First-principles data

Compound & Symmetry & Case & Method & Remark & Result \\
\hline
beta-silicon nitride & P6$_3$/m, No. 176 & Rh at an interstitial site (Rh$_\text{i}$), charge -2, spin 1/2, about C3h symmetry, nucleus: N with 3 Si at 1.73 to 1.78 Å and 1 Rh at 2.55 Å, 2.55 Å from the atom with the most spin, mean of 3 alike & HSE06 hybrid DFT & this charge is never the stable one & atomic p spin population ρ$_p$ (PAW sphere) 0.034 electrons \\
Si (silicon) & - & Cu-Sn pair (Cu$_\text{i}$–Sn$_\text{Si}$), total magnetic moment 0 μB for q = +1 and 1 μB for q = 0 & DD-r²SCAN & from an extrapolated curve; such barriers missed their lab check, and real ones can be far lower & classical electron capture barrier at charge +1 from the configuration coordinate diagram 1.04 eV \\
ZnTe (zinc telluride) & - & Cu atom occupying a Zn lattice site (Cu$_\text{Zn}$), total magnetic moment 1 μB for q = 0 and 0 μB for q = -1 & DD-r²SCAN & such values missed their lab check & emission FWHM at 0 K for electron capture in charge state 0 0.10 eV; emission FWHM at 0 K for hole capture in charge state -1 0.09 eV \\
amorphous In-Ga-Zn oxide (In:Ga:Zn = 5:1:6) & - & O atom (bonded to 2 In and 1 Ga; 3.75 Å from the defect) at an O vacancy with one H 3.3 Å away (charge -1; as H on metal; the missing O was bonded to 2 In and 2 Zn; the metals nearest to the vacant site are In at 1.6 Å, Zn at 1.8 Å, Zn at 2.0 Å, Zn at 2.3 Å and Zn at 3.6 Å) & r2SCAN meta-GGA & not checked against measurements; a learned potential made the glass; it may ionize in a larger cell; metals trap two of the electrons, and in HSE06 such forms are almost never as stable as charge +1; without the cell's charged background, about 0.2 eV higher per unit of positive charge; with the core hole its sign may differ & O 1s binding energy shift in the initial-state approximation, relative to the O mean in the pristine film 0.10 eV; O 1s BE shift (initial state only, same atom, defective minus pristine) 0.04 eV \\
hydrolysis of Si(NH$_2$)$_3$–NHSi(CH$_3$)$_3$ (a cluster mimicking SiCN) at the Si–N bond promoted by H$_3$PO$_4$(aq) & - & associative alternative to the lowest reaction path identified, at 1 M etchant with 3 more explicit waters & PBE0-D3(BJ)/SMD//B3LYP-D4 & this method missed its lab check; rough, as a constrained structure stands in for a saddle; ωB97M-V's Si-N barriers are far below those from measured etch rates & Gibbs free energy barrier at 25 °C (largest rise from the reactants or any preceding minimum) 42.6 kJ mol⁻¹ \\
gas-phase dissociative ionization e⁻ + Si(OMe)3(acac) → Si(OMe)2(acac)⁺ + OCH3 + 2 e⁻ & - & acac: acetylacetonato & ωB97M-V//ωB97X-D3(BJ) & not checked against measurements & 0 K thermochemical threshold energy 8.51 eV \\
zinc-blende Ge$_{0.5}$Si$_{0.5}$ & - & Cd atom occupying a Si lattice site (Cd$_\text{Si}$), single-mode RTA at T = 300 K, ordered approximant, net defect charge -2 e, 1×10²⁶ defects/m³, e-ph scattering omitted & r²SCAN + T-matrix and Boltzmann transport & this method missed its lab check on dopants that give free carriers; the real, disordered material conducts heat much less well & frequency below which phonons contribute 50% of κ$_L$ 1.4 THz; mean free path below which phonons carry 50% of the heat 350 nm \\
amorphous In-Ga-Zn-O (In:Ga:Zn = 1:4:1) & - & O atom (bonded to 1 In and 2 Ga; 3.03 Å from the defect) at an O vacancy (charge 0; the missing O was bonded to 1 In, 2 Ga and 1 Zn; nearest metals Ga at 1.5 Å, Zn at 1.8 Å, In at 2.3 Å, Ga at 2.8 Å and Zn at 3.1 Å) & HSE06 on r²SCAN geometries & such values missed their lab check; a learned potential made the glass & ¹⁷O NMR quadrupolar coupling parameter C_Q 4.38 MHz \\